{"compound": "Ni3PdRu4Si4", "space_group": "Pm, No. 6", "system": "ε_[010] = +0.5%, uniaxial", "method": "PET-OMat-S (machine-learned potential)", "energy relative to the unstrained cell [meV/atom]": 0.205, "uniaxial stress, positive in tension [GPa]": 1.059}
{"compound": "Sn3Si5", "space_group": "C2/c", "system": "-3.6% uniaxial strain along [100], other dimensions held", "method": "GFN1-xTB (tight binding)", "energy relative to the unstrained cell [meV/atom]": 13.60, "uniaxial stress, positive in tension [GPa]": -4.827}
{"compound": "α-silicon nitride", "system": "+3% biaxial strain in (0001), no Poisson relaxation", "method": "GFN1-xTB (tight binding)", "energy relative to the unstrained cell [meV/atom]": 26.53, "mean in-plane stress, positive in tension [GPa]": 11.80}
{"compound": "Ni2SSc2Sn", "space_group": "R3m, No. 160", "system": "(0001) plane strained biaxially by +2%", "method": "DFT-PBEsol", "energy relative to the unstrained cell [meV/atom]": 7.890, "mean in-plane stress, positive in tension [GPa]": 3.777}
{"compound": "MgO3Zn2", "space_group": "P-3m1, No. 164", "system": "(0001) plane strained biaxially by +1.5%", "method": "rigid-ion Morse (force field)", "energy relative to the unstrained cell [meV/atom]": 4.707, "mean in-plane stress, positive in tension [GPa]": 5.323}
{"compound": "AsMn2SbO6", "space_group": "R3m", "system": "+3% biaxial strain in the (0001) plane", "method": "PET-OMat-S (machine-learned potential)", "energy relative to the unstrained cell [meV/atom]": 14.61, "mean in-plane stress, positive in tension [GPa]": 5.432}
{"compound": "CN4Nb3Ti2", "space_group": "Immm, No. 71", "system": "+2.4% biaxial strain in (010), no Poisson relaxation", "method": "PET-OMAD-S (machine-learned potential)", "energy relative to the unstrained cell [meV/atom]": 23.40, "mean in-plane stress, positive in tension [GPa]": 14.35}
{"compound": "hexagonal close-packed lanthanum", "system": "(0001) plane strained biaxially by -0.8%", "method": "PET-OMat-S (machine-learned potential)", "energy relative to the unstrained cell [meV/atom]": 0.591, "mean in-plane stress, positive in tension [GPa]": -0.324}